orthorhombic IrSn₂ (space group #64) by r²SCAN → wavelength (dip in reflectance) 580 nm, reflectance (dip in reflectance) 40 %